Computed values

## 4H-SiC, substitutional beryllium on the silicon site next to substitutional scandium on the silicon site, 4H polytype, charge 0, spin 1/2, on the quasi-cubic site of Si and the quasi-cubic site of Si, about C1 symmetry, nucleus: C with 1 C at 1.50 Å, 2 Si at 1.90 to 1.91 Å and 1 Be at 1.91 Å, with the most spin
HSE06 hybrid DFT results
principal ¹³C hyperfine value (smallest in size): -5.67 MHz
principal ¹³C hyperfine value (middle in size): -5.86 MHz
principal ¹³C hyperfine value (largest in size): 69.6 MHz
core-polarization part of the isotropic ¹³C hyperfine coupling: -28.1 MHz

## oxygen vacancy near the a-SiO$_{2}$/β-Ga$_{2}$O$_{3}$($\bar{2}$01) interface, 1.7 Å into the β-Ga2O3 from interface 1, total charge 0, reaction: the O vacancy + H2 → 2 H on its cations
HSE06 hybrid DFT results
remark: one path at one site in one model; not checked against measurements
energy of the initial state relative to the neutral site alone and H2 in the gas: 1.38 eV
energy of the transition state relative to the neutral site alone and H2 in the gas: 2.25 eV
energy of the final state relative to the neutral site alone and H2 in the gas: 0.20 eV

## dehydrated amorphous SiO$_{2}$ with strained, exposed Si sites and 1.4 free OH/nm², N atom (bonded to 2 C and Ta; one of 3 alike) of intact adsorbed Ta(NMe2)5, coverage 0.69 × 10¹⁴ cm⁻²
PBEsol ΔSCF on r2SCAN+rVV10 geometries results
remark: its lab check passed, but had no case like this; one small patch, and a learned potential made the glass; the surface is metastable, as it has a lower form; at best metastable, as a reacted form is lower
core-level N 1s binding energy (from the vacuum level of the adsorbate-free surface, calibrated to one measured line): 404.49 eV

## MoP (P-6m2), free-standing 3.02 nm thick (0001) film, 19 atomic layers, both faces Mo-terminated, with 5.5 H atoms/nm² adsorbed in an ordered layer on the top face
r2SCAN meta-GGA results
remark: this method missed its lab check on elements' work functions
work function (mean of the top and bottom faces): 4.13 eV

## Al$_{0.25}$Ga$_{0.75}$N coherently grown on (0001)-oriented GaN, Ga atom (bonded to 4 N at 1.93 to 1.96 Å; 2.4 Å from the defect's centre; 3.5 Å into the GaN from the interface at the Ga face (0001) of GaN) at interstitial H (charge +1; 5.0 Å into the GaN from the interface at the Ga face (0001) of GaN) in a stack
PBEsol ΔSCF on HSE06 geometries results
remark: atoms' shifts narrowly missed their lab check; one small model of the interface; the alloy is an ordered stand-in
core-level Ga 2p binding-energy shift (relative to the mean line inside the GaN without the defect): 0.38 eV
initial-state part of the Ga 2p shift (relative to the mean line inside the GaN without the defect): 0.38 eV
final-state (screening) part of the Ga 2p shift (relative to the mean line inside the GaN without the defect): 0.00 eV

## Ta2N (P-3m1), free-standing 0.65 nm diameter [0001] nanowire, 12 atoms per repeat, as Ta8N4
r2SCAN meta-GGA results
remark: this method missed its lab check on elements' work functions; magnetic here, unlike the bulk, perhaps spuriously
work function: 3.74 eV

## β-Si3N4(0001) with 6.0 OH and 6.0 NH per nm², ordered monolayer of the aminosilane C15H33NSi (O-H* + R-SiMe2(NMe2) → O-SiMe2R* + HNMe2, R = undec-10-enyl), 2 molecules per nm², 1 per cell
rev-vdW-DF2 results
remark: not checked against measurements; the uncoated surface has a lower, rebuilt form
reaction energy per molecule (from the uncoated surface and the gas, negative if favourable): -1.51 eV
reaction energy per area (from the uncoated surface and the gas, negative if favourable): -3.0 eV/nm²

## bixbyite In$_{2}$O$_{3}$ (Ia$\bar{3}$), substitutional magnesium on the indium site next to substitutional zinc on the indium site, charge -1, spin 1/2, on the In site with 6 O at a mean 2.18 Å and the In site with 6 O at a mean 2.19 Å, about C1 symmetry, nucleus: Mg with 6 O at 2.10 to 2.18 Å, part of the defect, 2.18 Å from the atom with the most spin
r2SCAN on HSE06 geometries results
remark: this charge is never the stable one; the isotropic part lacks core polarization
isotropic ²⁵Mg hyperfine coupling a: 1.98 MHz
axial ²⁵Mg hyperfine coupling b (A∥ = a + 2b): -0.19 MHz

## 2H-MoSe2 (P63/mmc), Fe on Mo's site, with the pure elements as reservoirs
rev-vdW-DF2 with HSE06 band edges results
remark: not checked against measurements
formation energy with Fermi level in mid gap: 2.46 eV
most stable charge with Fermi level in mid gap: 0.00 e

## initially bare Pd(100), after adsorbing 9.9 Cl per nm², removal of one surface atom as PdCl2(g), 1.21 nm² cell
RPBE//r2SCAN+rVV10 results
remark: not checked against measurements; an upper bound; its electronic state is in doubt; r2SCAN+rVV10's magnetism here may be an artefact
removal energy (at the easiest site found, with any ligands taken from the surface): 0.05 eV

## the aqueous oxidation of the Al-As bond of AlCl2(H2O)-AsH2 (a cluster model of AlAs) by Br2, 3 further explicit waters, etchant at 1 mol/L, multistep oxidation
ωB97M-V/SMD//B3LYP-D4 results
remark: this method missed its lab check; includes the metal's uptake of water; the metal may hold too few waters
Gibbs energy of the reactant complex relative to the separated reactants (25 °C): -0.4 kJ/mol
Gibbs energy of the intermediate relative to the separated reactants (with the bond whole and no new group other than water on the metal after the oxidant has split, 25 °C): -251.5 kJ/mol
Gibbs energy of the second transition state relative to the separated reactants (Al-As breaks, 25 °C): -249.0 kJ/mol
Gibbs energy of the product complex relative to the separated reactants (25 °C): -293.4 kJ/mol

## HfO$_{2}$($\bar{1}$11) (monoclinic, hydroxylated, terminal OH 2.3/nm², bridging OH 2.3/nm²), band of the O-H stretch of hydrogen-bonded OH bonded to two Hf (one mode per cell) at the reacting site before the step O-H* + AlMe3 → O-AlMe2* + CH4, cell area 1.3 nm²
r2SCAN+rVV10 results
remark: such values missed their lab check in r2SCAN+rVV10; rough for a hydrogen-bonded group
anharmonic wavenumber (Morse estimate): 2813 cm-1

## reaction SiH2Cl2* → SiHCl2* + H* on Si-terminated PtSi(011) (axes b < a < c) precovered with 3.8 CH2CHCH2 per nm², surface cell area 1.58 nm²
optB88-vdW//rev-vdW-DF2 results
remark: the same calculation in rev-vdW-DF2 missed its lab check on clean surfaces' barriers
activation barrier from the adsorbed reactant: 0.81 eV
reverse activation barrier from the separately adsorbed products: 1.60 eV
energy of the transition state relative to the gas-phase reactant: 0.24 eV

## W$_{2}$N (I4$_{1}$/amd), substitutional nickel on the nitrogen site
RPBE on r2SCAN geometries results
remark: not checked against measurements; the host's order may not be its lowest
solution energy (against bulk Ni and N2): 3.16 eV

## diamond (C), vacancy-assisted diffusion of substitutional antimony on carbon sites, path: the lowest for long-range travel, charge -1
r2SCAN meta-GGA results
remark: depends on the cell's size; a rival form or path lies close; this method missed its lab check
migration barrier at a hydrostatic volume change of -1.5%: 10.321 eV
migration barrier at a hydrostatic volume change of +1.5%: 9.813 eV
migration barrier at -2% biaxial strain in the (001) plane in the most favourable orientation: 9.831 eV
migration barrier at +2% biaxial strain in the (001) plane in the most favourable orientation: 9.070 eV
migration barrier at -1% strain under uniaxial stress along [110] in the most favourable orientation: 9.892 eV
migration barrier at +1% strain under uniaxial stress along [110] in the most favourable orientation: 9.995 eV

## wurtzite GaN (P63mc), Li on Ga's site next to interstitial F, net spin 1 μB at charge 0 and 0 μB at charge -1
HISS results
remark: the same atoms are lower as another defect; from an extrapolated curve; such barriers missed their lab check, and real ones can be far lower
classical capture barrier from the configuration-coordinate curves (hole capture at charge -1): 0.13 eV

## gas-phase ligand exchange Ni(CH2CHCH2)Cp + SiF4 → NiCpF + SiF3CH2CHCH2
ωB97X-D3(BJ) results
Ni-C distance (reacting bond in the first reactant): 1.94 Å
Ni-C Mayer bond order (reacting bond in the first reactant): 1.96
Hirshfeld charge on the Ni in the first reactant: 0.10 e
Si-F distance (reacting bond in the second reactant): 1.57 Å
Si-F Mayer bond order (reacting bond in the second reactant): 1.20
Hirshfeld charge on the Si in the second reactant: 0.69 e

## Mo/o-HfO$_{2}$/Mo stack in short circuit ((001)-oriented Pca2_1 film, (110)-oriented metal), 8 cation planes thick, bcc Mo strained to fit the film, abrupt single-domain model, polarization counted from cubic fluorite, with 1 O removed for each outermost cation at its top interface, at the top electrode
PBEsol with a finer k-mesh on r2SCAN+rVV10 geometries results
remark: the same calculation in r2SCAN+rVV10 missed its lab check; includes any change in the interface's bonding
change in the electron barrier on polarization switching (pointing away from the electrode minus toward it): 0.92 eV

## gaseous Ta(OMe), name: methoxotantalum
G0W0@ωB97X-D3(BJ)//ωB97X-D3(BJ) results
remark: not checked against measurements
binding energy of occupied level 7 (counted from the highest, with levels of like energy grouped): 22.9 eV
binding energy of occupied level 8 (counted from the highest, with levels of like energy grouped): 31.2 eV

## Si$_{4}$O$_{5}$N$_{2}$-on-silicon system with (001) substrate orientation, Si atom (bonded to 3 O at 1.59 to 1.84 Å and 1 N at 1.67 Å; 2.8 Å from the defect's centre; 2.2 Å into the amorphous Si4O5N2 from the interface) at an O vacancy (charge +1; spin moment 1 μB; 4.7 Å into the amorphous Si4O5N2 from the interface) in a stack
HSE06 ΔSCF results
remark: atoms' shifts narrowly missed their lab check; one small model of the interface; the mean of any spin-split line; atoms move off their sites; a bond of the stack has broken; the frozen core made Si's shifts 12% too large in test molecules
core-level Si 2p binding-energy shift (relative to the same atom without the defect): 0.89 eV

## Ti2AlC (P63/mmc), W migration by the vacancy mechanism, starting from W on Al's site and a vacancy of Al, whose lowest pair has W moved to Ti's site
HSE06 on r2SCAN geometries results
remark: not checked against measurements; a hybrid on so coarse a k-mesh is unreliable in a metal; activation energies built on it missed their lab check
migration barrier (within the (001) plane): 1.44 eV
top of the highest hop in which the guest moves (above the lowest guest-vacancy pair): 1.44 eV

## Br diffusion along the Σ5 (310)[001] symmetric tilt grain boundary in fcc Rh
DFT (PBEsol) results
remark: the same calculation in r2SCAN missed its lab check
energy of the substitutional Br above the most stable state of Br there: 0.00 eV
energy of the pair of substitutional Br and a vacancy on Rh sites above the most stable state of Br there: 0.51 eV
energy of the Br interstitial or interstitialcy above the most stable state of Br there: 0.73 eV

## amorphous InGaO_x (In/Ga = 2/1), In atom (bonded to 6 O; 3.78 Å from the defect) at an O vacancy (charge 0; the missing O was bonded to 1 In and 2 Ga; nearest metals Ga at 1.7 Å, Ga at 2.0 Å, In at 2.4 Å, In at 2.9 Å and Ga at 3.7 Å)
r2SCAN meta-GGA results
remark: such values missed their lab check, which had only other elements; a learned potential made the glass; it may ionize in a larger cell
quadrupole coupling C_Q of ¹¹⁵In: 219 MHz
field-gradient asymmetry η: 0.82

## polar orthorhombic (Pca21) HfO2 with Er on 6.25% of the cation sites and compensating vacancies on 1.56% of the O sites, (001) film at 0% biaxial strain, one quasi-random Hf30Er2O63 cell, uniform polarization reversal through the tetragonal structure
DFT (PBEsol) results
remark: the same calculation in r2SCAN+rVV10 missed its lab check; the tetragonal structure is no minimum here, so the path may pass by others; real films switch at far lower fields
intrinsic coercive field from the path's steepest slope (forward): 14.2 MV/cm
intrinsic coercive field from the path's steepest slope (backward): 12.6 MV/cm

## gaseous VH(NHMe)3, name: hydridotris(methylamido)vanadium
ωB97M-V without VV10//ωB97X-D3(BJ) results
dipole moment: 2.08 D

## SnF4(001), reaction Sn* + 4 F* + 2 NH3(g) → Sn vacancy + SnF2(NH2)2(g) + 2 HF(g) at a top Sn atom (originally bonded to 6 F), 1.65 nm² cell
RPBE//r2SCAN+rVV10 results
remark: r2SCAN+rVV10 missed its lab check on which materials etch
overall reaction energy per atom removed: 2.27 eV

## initially bare tetragonal SrTiO3(001), SrO-ended, after replacing 14.9 O per nm² by S, 1.21 nm² surface cell
r2SCAN+rVV10 results
remark: a rebuilt layer, which a real surface needn't reach; the slab may be too thin
mean Bader charge before the modification (surface Ti bonded to 1 S of the added atoms): 2.32 e
mean Bader charge after the modification (surface Ti bonded to 1 S of the added atoms): 2.22 e
mean length of the intact back bonds to O before the modification (surface Ti bonded to 1 S of the added atoms): 1.948 Å
mean length of the intact back bonds to O after the modification (surface Ti bonded to 1 S of the added atoms): 1.927 Å

## Al2O3 on Al0.25Ga0.75N(0001), Al atom (bonded to 3 N at 1.85 to 1.88 Å; 2.0 Å from the defect's centre; 3.4 Å into the Al0.25Ga0.75N from the interface at the Ga face (0001) of Al0.25Ga0.75N) at an N vacancy (charge +1; 4.0 Å into the Al0.25Ga0.75N from the interface at the Ga face (0001) of Al0.25Ga0.75N) in a stack
HSE06 ΔSCF results
remark: atoms' shifts narrowly missed their lab check; one small model of the interface; the glass has partly ordered; the frozen core made Al's shifts 12% off in test molecules
core-level Al 2p binding-energy shift (relative to the mean line inside the Al0.25Ga0.75N without the defect): 0.84 eV

## the gas-phase protolysis Al(CH3CH(CH3)O)(CH3)2 + CH3OH → Al(CH3O)(CH3)2 + CH3CH(CH3)OH
CCSD(T)//ωB97X-D3(BJ) results
remark: the same calculation in ωB97M-V missed its lab check on activation energies; the saddle lies below the separated products
activation enthalpy at 298 K (from separated reactants, singlet path): -63.9 kJ/mol

## α-AlF3(01-12) with one added AlF3 unit, reaction Al* + N2H4(g) → Al(N2H4)* at the added Al atom (originally bonded to 5 F), 1.92 nm² cell
ωB97M-V//r2SCAN+rVV10 results
remark: not checked against measurements; a state may be metastable
reaction energy of the ligand's uptake: -2.18 eV

## fluorine ingress at the Si/Ti-terminated (210) face of TiSi, axes b < c < a, the most weakly bound atom of an adsorbed layer of 5.1 F atoms/nm² (5 per cell), with the others left on the surface, from its most stable site up to 2.15 Å deep to that 2.15 to 4.3 Å deep
RPBE on rescaled rev-vdW-DF2 geometries results
remark: not checked against measurements
overall barrier (without zero-point energy): 1.39 eV

## Si-I, antimony at a substitutional site next to carbon at an interstitial site, spin magnetic moments of 1 and 0 μB in charge states 0 and -1, respectively
r2SCAN meta-GGA results
remark: one charge would lose its carrier to a band; such values missed their lab check
emission width at 0 K (hole capture at charge -1): 0.10 eV